Crystal & Symmetry & Method & Volume per atom [Å3/atom] \\
\hline
PbSn$_{4}$SeTe$_{4}$ & I4mm, No. 107 & PET-MAD-S 1.6 (machine-learned potential) & 32.2 \\
InGa3Sb4 & Amm2 & DFT-PBE & 31.5 \\
Sn$_{2}$Si$_{2}$SSe$_{7}$ & P1, No. 1 & DFT-PBE & 30.5 \\
Hf2ZrSe6 & R-3 & PBE+D3(BJ) & 24.3 \\
WTiSi$_{2}$ (tungsten titanium silicide) & Imm2, No. 44 & DFT-PBEsol & 14.4 \\
Ag$_{3}$AuAs$_{4}$O$_{12}$ & C2, No. 5 & DFT-PBE & 17.6 \\
HfTaC2 & P4/mmm & DFT-PBEsol & 11.5 \\
LiSrAlIn$_{2}$P$_{4}$ & P-42m, No. 111 & PBE+D3 & 25.0 \\
CrFe$_{2}$Al intermetallic & Fm-3m, No. 225 & DFT-PBEsol & 11.0 \\
Nb$_{2}$CN & P4/mmm, No. 123 & DFT-PBEsol & 10.7 \\
Zn4Se3S & P-43m & Stillinger-Weber (force field) & 22.1 \\
In$_{3}$Ga$_{2}$As$_{5}$ (indium gallium arsenide) & Imm2, No. 44 & DFT-r2SCAN & 26.1 \\